Computed values

Task: estimate the DFT (r2SCAN) result for Os–Al vacancy pair in Os2Al3 intermetallic (space group I4/mmm, no. 139) (remark: not checked against measurements; a lower path may exist; uses lower magnetic states in which it wasn't relaxed; an unusually small prefactor, for which the harmonic approximation is untested).
Answer: Vineyard attempt frequency in the basal plane 0.055 THz

Q: What does r2SCAN+rVV10//rev-vdW-DF2 give for the reaction MoOI2* → MoOI* + I* on Mo(110) precovered with 10.7 O per nm² (1.12 nm² cell) (remark: the same calculation in rev-vdW-DF2 missed its lab check on clean surfaces' barriers; the layer rearranges into a higher form than its reference, and a lower one may exist; the layer has a lower arrangement that the search missed; the barrier may be too high, as the path starts above the reactants' lowest state; no saddle, and the path may rise further)?
A: The energy of the highest point on the proposed reaction path with respect to the isolated adsorbed products is 2.58 eV.

Q: What does DFT (r2SCAN) give for vacancy-assisted Al migration in molybdenum mononitride (space group Pnma, no. 62) (on the Mo site, paired with a V_Mo, axes b < c < a) (remark: a structure wasn't relaxed in its final electronic state)?
A: The Bader charge of Al in the lowest-energy configuration is 2.51 e, the magnetic moment of Al in the lowest-energy state is 0.0 μB, the defect relaxation volume in the ground state is -7.6 Å³ and the minimum Al-N distance in the ground state is 2.01 Å.

Task: estimate the LC-ωPBE-D3(BJ)/SMD//B3LYP-D4 result for H3O⁺-assisted Si–O bond cleavage by H3PO4 in the low-k organosilicate cluster model Si(CH3)3-OSiH3 in aqueous solution (extra explicit H2O: 3, etchant: 1 mol/L, preassociated, pathway: direct, no adduct) (remark: this method missed its lab check; the change with temperature is unreliable).
Answer: log10 of the Eyring rate constant per bond (s⁻¹) at 80 °C and 1 M preassociated etchant -1.2 and log10 of the Eyring rate constant per bond (s⁻¹) at 160 °C and 1 M preassociated etchant -0.3